Task: estimate the PBE+D3(BJ) result for a 2D sheet of ordered GaSe0.5S0.5.
Answer: enthalpy of formation -0.59 eV per atom

Task: estimate the r²SCAN result for Co2CuGe2 [Pmma, orthorhombic].
Answer: enthalpy of formation -0.07 eV per atom

Task: estimate the GGA-PBEsol result for Fe4CoNiPt2 [Pmmm] (1 + 1 superlattice) (remark: doubtful).
Answer: enthalpy of formation -0.09 eV per atom

Task: estimate the PET-OMat-S (machine-learned potential) result for TiVCo4Sn2 [P4/mmm] (1 + 1 superlattice).
Answer: enthalpy of formation -0.24 eV per atom

Q: What does GGA-PBEsol give for PtNiPd2Ge4 [Pm, monoclinic] (2:2 superlattice)?
A: The enthalpy of formation is -0.47 eV per atom.

Task: estimate the PET-OMAD-S (machine-learned potential) result for Ga2Al2Ba [I4/mmm, tetragonal] (1:1 superlattice).
Answer: enthalpy of formation -0.34 eV per atom

Task: estimate the PET-MAD-S 1.6 (machine-learned potential) result for AuIrNb6 [Pm-3, cubic] (1:1 superlattice).
Answer: enthalpy of formation -0.28 eV per atom

Q: What does r²SCAN give for PdAuBi8 [C222]?
A: The enthalpy of formation is 0.03 eV per atom.

Task: estimate the PET-OMAD-S (machine-learned potential) result for ordered Mo0.5W0.5GeSi [P4mm, tetragonal] (2:2 superlattice).
Answer: enthalpy of formation -0.31 eV per atom

Task: estimate the GGA-PBEsol result for TaCo3 [I4/mmm].
Answer: enthalpy of formation -0.18 eV per atom

Task: estimate the GGA-PBEsol result for Zr2CN [C2/m, monoclinic] (remark: doubtful: it includes the strain energy of another functional's geometry).
Answer: enthalpy of formation -1.49 eV per atom

Q: What does revPBE give for Si6GeCSn4 [Pc, monoclinic] (2:2 superlattice)?
A: The enthalpy of formation is 0.24 eV per atom.

Task: estimate the PBE+D3(BJ) result for SnGeS3Se [P3m1] (2 + 2 superlattice).
Answer: enthalpy of formation -0.35 eV per atom

Q: What does MACE-MPA-0 (machine-learned potential) give for BaSrTaSnO6 [P4mm] (1 + 1 superlattice)?
A: The enthalpy of formation is -2.70 eV per atom.

Task: estimate the optB88-vdW result for Sn2Ni7Si2 [P3m1, trigonal] (2:2 superlattice) (remark: doubtful: it includes the strain energy of another functional's geometry).
Answer: enthalpy of formation -0.18 eV per atom

Q: What does rVV10 give for In6AsPSb4 [P3m1] (1 + 1 superlattice) (remark: doubtful: it includes the strain energy of another functional's geometry)?
A: The enthalpy of formation is -0.08 eV per atom.